An atomically thin sheet of SnGeS2 (Pmc2_1) (4 layers) was studied in DFT-LDA, where its cleaving energy equals 0.58 J m-2.
An atomically thin sheet of GaS (gallium(II) sulfide) (R-3m) (2 layers) was studied in MACE-MPA-0+D3(BJ) (machine-learned potential), where its cleaving energy equals 0.31 J m-2.
An atomically thin sheet of SnSiS2Te2 (Pm) (1 layer) was studied in PBE+D3(BJ), where its cleaving energy equals 0.38 J m-2.
Within PBE+D3(BJ), an atomically thin sheet of HfSe2 (hafnium diselenide) (P6_3/mmc) (4 layers) is found to have a cleaving energy of 0.44 J m-2.
Within DFT-LDA, an atomically thin sheet of SnO2 (tin dioxide) (P6_3mc) (2 layers) is found to have a cleaving energy of 0.32 J m-2.
Within r2SCAN+D3(BJ), an atomically thin sheet of ZrSn2PtSe8 (P2/m) (2 layers) is found to have a cleaving energy of 0.31 J m-2.
Within rVV10, an atomically thin sheet of 2H-tin disulfide (P-3m1) (3 layers) is found to have a cleaving energy of 0.36 J m-2.
A sheet of CdPSe3 (R-3) (1 layer) was studied in rev-vdW-DF2, where its cleaving energy equals 0.27 J m-2.
Within r2SCAN+D3(BJ), an atomically thin sheet of WMoS2Te2 (Cm) (2 layers) is found to have a cleaving energy of 0.41 J m-2.
Within PBE+D3(BJ), a sheet of SbBr3 (R-3) (1 layer) is found to have a cleaving energy of 0.18 J m-2.
Within CHGNet 0.3.0+D3(BJ) (machine-learned potential), an atomically thin sheet of InGaS2 (P-3m1) (2 layers) is found to have a cleaving energy of 0.37 J m-2.
Within PBE+D3(BJ), an atomically thin sheet of Ti3SnS8 (P-3m1) (2 layers) is found to have a cleaving energy of 0.47 J m-2.
Within MACE-MPA-0+D3(BJ) (machine-learned potential), a sheet of Mo3WS4Se4 (R3m) (2 layers) is found to have a cleaving energy of 0.54 J m-2.
An atomically thin sheet of Bi3SbSe2Te4 (Pm) (2 layers) was studied in MACE-MPA-0+D3(BJ) (machine-learned potential), where its cleaving energy equals 0.45 J m-2.
Within DFT-LDA, an atomically thin sheet of CdCl2-type nickel chloride (3 layers) is found to have a cleaving energy of 0.15 J m-2.
An atomically thin sheet of W2S3Se (Pm) (1 layer) was studied in vdW-DF, where its cleaving energy equals 0.31 J m-2.
Within r2SCAN+rVV10, an atomically thin sheet of FeTaSe4 (Cm) (1 layer) is found to have a cleaving energy of 0.34 J m-2.
An atomically thin sheet of As2Se3 (arsenic triselenide) (R-3m) (1 layer) was studied in PBE+D3(BJ), where its cleaving energy equals 0.43 J m-2.
Within PBE+D3(BJ), an atomically thin sheet of NbSSe (P6_3mc) (2 layers) is found to have a cleaving energy of 0.56 J m-2.
An atomically thin sheet of Ga2TeSe (R3m) (3 layers) was studied in PET-OMat-S+D3(BJ) (machine-learned potential), where its cleaving energy equals 0.33 J m-2.
An atomically thin sheet of Sn2SSe3 (Pm) (3 layers) was studied in PBE+D3, where its cleaving energy equals 0.35 J m-2.
An atomically thin sheet of InTe (indium monotelluride) (P6_3/mmc) (2 layers) was studied in PBE+D3(BJ), where its cleaving energy equals 0.31 J m-2.
An atomically thin sheet of HfTiS6 (Pm) (2 layers) was studied in PBE+D3(BJ), where its cleaving energy equals 0.44 J m-2.
An atomically thin sheet of BN (boron nitride) (P-6m2) (1 layer) was studied in DFT-LDA, where its cleaving energy equals 0.16 J m-2.
Within PBE+D3(BJ), a sheet of NbWS3Se (C2/m) (1 layer) is found to have a cleaving energy of 0.57 J m-2.
Within LDA+U, an atomically thin sheet of VCrO2Cl2 (Pmm2) (3 layers) is found to have a cleaving energy of 0.19 J m-2.
Within PET-OMat-S+D3(BJ) (machine-learned potential), an atomically thin sheet of WSSe (Cm) (2 layers) is found to have a cleaving energy of 0.58 J m-2.
Within PET-OMat-S+D3(BJ) (machine-learned potential), an atomically thin sheet of BiSbSeTe2 (P2/m) (2 layers) is found to have a cleaving energy of 0.40 J m-2.
Within MACE-MPA-0+D3(BJ) (machine-learned potential), an atomically thin sheet of silver iodide-IV (3 layers) is found to have a cleaving energy of 0.27 J m-2.
Within rVV10, a sheet of InCr3O4Cl4 (Pmm2) (2 layers) is found to have a cleaving energy of 0.30 J m-2.
An atomically thin sheet of BaSnF4 (barium tetrafluorostannate) (P4/nmm) (2 layers) was studied in PET-OMat-S+D3(BJ) (machine-learned potential), where its cleaving energy equals 0.29 J m-2.
A sheet of Sb2S3 (C2/m) (2 layers) was studied in PET-OMAD-S+D3(BJ) (machine-learned potential), where its cleaving energy equals 0.55 J m-2.